Calculated properties

Calculations on phosphorus on the sulfur site (PS) (site 4 of 5) in trigonal ZrMo3S5Te3 in P3m1 (1/20 substitution) with r2SCAN+D3(BJ) yield a substitutional energy of 2.2 eV.

With optB88-vdW, we obtain for monoclinic Pt3Sn4(110) surface in C2/m (film thickness 8.0 Å) (remark: doubtful: it includes the strain energy of another functional's geometry) a surface energy γ of 1.0 J/m^2.

Calculations on orthorhombic V2FeCoPtNi3 in Imm2 with vdW-DF2 yield an electronic DOS in a window of about ±0.4 eV centered on the Fermi energy of 1.026 states/eV per atom, a spin polarization near EF of -16.73 % and a largest on-site spin moment of 2.598 Bohr magnetons.

Calculations on orthorhombic PtPdSi2(010) surface in Pmc21 (film thickness 6.0 Å) with r²SCAN yield a surface energy γ of 2.0 J/m^2.

Calculations on cubic Fr2NaAlCl6(110) surface in Fm-3m (film thickness 14.6 Å) with GGA-PBEsol yield an ionization potential of 6.5 eV.

Calculations on phosphorus on the sulfur site (PS) in tetragonal Mg2CuGaS4 in I-42m (1/16 substitution) with GGA-PBEsol yield a computed max. energy gap near EF of 1.425 eV and a computed occupied-unoccupied gap of 0.000 eV.

Calculations on Hf2Zr3Rh3 in Immm with GGA-PBEsol yield an average volume per atom of 18 A^3/atom.

With HSE06+D3, we obtain for trigonal H2P2ZrO6 in P-3 a computed band-gap energy of 6.2 eV.

Calculations on the (010) surface of Sn6SSe5 in C2/m (12.6 Å film) with HSE yield a computed band-gap energy of 1.1 eV.

Calculations on a neutral Al vacancy in Ti2Mn2Ir2ZnAl in P-4m2 (32-atom cell, from the pure elements) with SevenNet-l3i5 (machine-learned potential) yield an E_form of 2.7 eV.

With r²SCAN, we obtain for Al substituting for Ga (12-fold site) in SrCoGa5 in P4/mmm (1 in 20) a substitutional energy of 0.3 eV.

With r2SCAN+rVV10, we obtain for monoclinic ordered Sn1.25Ge0.75Te in Cm a formation energy of 0.0 eV atom⁻¹.